Compound & System & Functional & Remark & Result \\
\hline
isolated Ir atom on free-standing monolayer h-BN with a tetravacancy (one N and its 3 neighbours removed) whose 6 rim sites are occupied by O & at the highest point of the minimum-energy path through the sheet & r²SCAN+rVV10 & - & perpendicular distance from the mid-plane of the sheet 0.13 angstrom; Bader partial charge of iridium 0.04 e; Hirshfeld atomic spin moment, Ir 0.98 μB; total magnetic moment 1 μB; nearest-neighbour Ir–O distance 2.25 angstrom; E_def of the sheet 0.16 eV \\
Ta/N co-substituted polar orthorhombic HfO₂, Ta at 12.5% of the cation sublattice and N at 6.25% of the anion sublattice & zero pressure, single Hf₂₈Ta₄O₆₀N₄ SQS realization, uniform (no nucleation or domain walls) switching via Pbcm with through-plane O displacement past the cations & r²SCAN+rVV10 & this method missed its lab check; real films switch at far lower fields & E_c (intrinsic, max. path slope, forward) 16.9 MV/cm; theoretical intrinsic coercivity from the steepest slope of the polarization-reversal path, backward 17.3 MV/cm \\
a-Al₂O₃ with an OH site density of 7.2 sites/nm² & reaction [C2H3O2]* + Ru(tmm)(CO)3 → [C2H3O2]Ru(tmm)(CO)2* + CO (Ru(tmm)(CO)3 = tricarbonyl(trimethylenemethane)ruthenium) at a full inhibitor layer of acetic acid (bound by AcOH + OH* → C2H3O2* + H2O; 5.4 per nm²), 1.11 nm² supercell, gas pressure 10 Pa & transition-state theory on ωB97M-V//r²SCAN+rVV10 & not checked against measurements; an unconfirmed saddle; one patch of a glass that a learned potential made; the reference layer relaxed to a lower form; the slab has a lower form; with estimated vibrations & base-10 logarithm of the per-site net rate in s⁻¹ at 150 °C, assuming no competing reactions -13.7; base-10 logarithm of the per-site net rate in s⁻¹ at 250 °C, assuming no competing reactions -11.4; base-10 logarithm of the per-site net rate in s⁻¹ at 350 °C, assuming no competing reactions -9.8 \\
hydroxylated α-cristobalite SiO₂(101) with 4.9 single silanols per nm² & etch step (*NH)3SiF + H(g) → (*NH)2SiF• + *NH2 (H• breaking the Si-N back bond, from the N side; NH in place of three of the site's O neighbours), surface unit cell of 1.63 nm² & HSE06-D3(BJ)//r²SCAN+rVV10 & not checked against measurements & adsorption energy before reaction (negative if bound) 0.03 eV; reaction energy relative to the separated reactants 0.31 eV \\
a-TiO₂ with an OH site density of 4.1 sites/nm² & reaction O-[C3H9Si]* + Hf(NMe2)4 → O-Hf(NMe2)3* + [C3H9Si]NMe2 (Hf(NMe2)4 = tetrakis(dimethylamido)hafnium) at a full inhibitor layer of (dimethylamino)trimethylsilane (bound by SiMe3(NMe2) + H* → SiC3H9* + C2H7N; 3.4 per nm²), 1.46 nm² surface unit cell & optB88-vdW//r²SCAN+rVV10 & not checked against measurements; from a constrained structure, not a true saddle; one patch of a glass that a learned potential made & transition-state energy referenced to the reactants at infinite separation 0.57 eV; E_a from the adsorbed state 1.46 eV \\
non-crystalline In₂O₃ & O atom (bonded to 4 In; 2.67 Å from the defect) at interstitial H (charge -1; as H on metal; nearest metals In at 1.9 Å, In at 1.9 Å, In at 2.7 Å, In at 2.7 Å and In at 3.4 Å) & HSE06 on r²SCAN geometries & such values missed their lab check; a learned potential made the glass; usually not the lowest form at this charge; includes a lasting rearrangement of the glass & ¹⁷O quadrupolar coupling constant C_Q 3.86 MHz \\
pristine surface of amorphous InGaZnO₄ & C atom (in C9H17N2Zr; bonded to H, 2 C and Zr; one of 5 alike) of reacted ZrCp(NMe2)3 (split into C9H17N2Zr (on O and Zn) and C2H6N (on Ga)), areal coverage of 0.86 per square nanometer & r²SCAN on r²SCAN+rVV10 geometries & one small patch, and a learned potential made the glass; other products may be lower & ground-state partial charge on C from Bader analysis -0.14 e; Q_Bader of C (final state, incl. core-hole charge) -1.27 e; gain in QTAIM electron population of the adsorbate due to the core hole (exaggerates the charge transfer) 0.22; initial-state ΔBE(C 1s) range across like atoms (max − min) 0.12 eV \\
the aqueous cleavage of the Al-N bond of Al(OH)2(H2O)-NHAl(OH)2(H2O) (a cluster model of AlN) by F⁻ & 3 further explicit waters, etchant at 1 mol/L, a path on which the metal first binds the new group & r²SCAN-D4/SMD//B3LYP-D4 & this method missed its lab check; includes the metal's uptake of water; the metal may hold too few waters; forms with a further bridge, which can be much lower, were left out & relative Gibbs energy of the pre-reactive complex (25 °C, separated reactants as zero) -12.1 kJ/mol; relative Gibbs free energy of TS1 (Al-F bond forming and 2 H transfers, 25 °C, separated reactants set to zero) 12.6 kJ/mol; ΔG(separated reactants → intermediate) at 25 °C, with the bond still intact and a new ligand other than water on the metal -38.9 kJ/mol; ΔG_TS2 relative to the free reactants (Al-N breaking, T = 25 °C) 10.4 kJ/mol; relative Gibbs energy of the post-reaction complex (25 °C, separated reactants as zero) -74.2 kJ/mol \\
amorphous HfO2 with 6.7 OH per nm², after replacing 6.7 OH per nm² by Br & reaction OH(surface) + HBr(g) → Br(surface) + H2O(g), 1.20 nm² cell & HSE06//r²SCAN+rVV10 & not checked against measurements; a rebuilt layer, which a real surface needn't reach; one patch of a glass that a learned potential made & average reaction energy from zero to this coverage -0.09 eV; incremental reaction energy, averaged from 5.0 per nm² up to this coverage 0.41 eV \\
decomposition of surface-bound CH₂C to surface-bound CHC and hydrogen adatom on Cu(111) & - & r²SCAN+rVV10//rev-vdW-DF2 & not checked against measurements & ΔE of reaction with adsorbates at infinite separation 0.08 eV \\
gaseous TaCl4(OCH2CF3)⁻ & doublet, anion of: tetrachloro(2,2,2-trifluoroethoxo)tantalum & ωB97X-D3(BJ) & - & min. Ta-Cl distance (centre to ligand) 2.346 angstrom; largest Ta–Cl separation between centre and ligand 2.434 angstrom; r(Ta-O) 1.900 angstrom; θ_min(Cl–Ta–Cl) 90 °; largest Cl–Ta–Cl bond angle 178 °; smallest chlorine–tantalum–oxygen angle 87 ° \\
OH⁻-mediated In–O bond cleavage in the In(OH)₂(H₂O)-OSi(OH)₃ cluster model of indium silicate in aqueous solution & 3 additional explicit water molecules, 1 M etchant, hydrolysis & ωB97M-V/C-PCM//B3LYP-D4 & this method missed its lab check; includes the metal's uptake of water; the metal may hold too few waters; forms with a further bridge, which can be much lower, were left out & relative Gibbs energy of the pre-reactive complex (25 °C, separated reactants as zero) -82.3 kJ/mol; G(TS) − ΣG(isolated reactants) for In–O bond cleavage at 25 °C -57.1 kJ/mol; relative Gibbs energy of the post-reaction complex (25 °C, separated reactants as zero) -58.6 kJ/mol \\
the gas-phase dissociation TeH(SH) → Te(SH) + H & - & r²SCAN-D4//ωB97X-D3(BJ) & not checked against measurements & bond dissociation energy at 0 K 2.48 eV \\
(010)-oriented monoclinic HfO₂ between two (001)-oriented TiN electrodes & O atom (bonded to 3 Hf at 2.01 to 2.25 Å; 2.8 Å from the defect's centre; 3.0 Å into the monoclinic HfO2(010) from the electrode's outer plane) at a Ti vacancy (in the electrode's outer plane) in a stack & r²SCAN ΔSCF & atoms' shifts narrowly missed their lab check; one small model of the interface; the stack has a lower, rebuilt form; the shift's zero is unsure by a few tenths of an eV & O 1s binding energy shift referenced to the average in defect-free monoclinic HfO₂(010) at 3–5.5 Å from the metal -1.09 eV \\
reaction [Si(OH)₄] + C₂H₆O₂ ⇌ [Si(C₂H₅O₂)(OH)₃] + H₂O in aqueous solution & ligand, in any protonation state: ethylene glycol & ωB97M-V/SMD//B3LYP-D4 with 12 explicit outer waters plus a DLPNO-CCSD(T) correction found without them & not checked against measurements, and ωB97M-V/SMD's mean absolute error on binding constants is 1.8 log units & log K value for the reaction at 25 °C -1.6 \\
gaseous LaH(NHMe)2 & name: hydridobis(methylamido)lanthanum & PBE0-D3(BJ)//ωB97X-D3(BJ) & not checked against measurements & vertical ionization potential 7.60 eV; ionization energy (adiabatic, cation rearranged) 5.86 eV; EA (vertical) 0.27 eV; adiabatic electron affinity 0.40 eV; vertical detachment energy of the anion 0.51 eV \\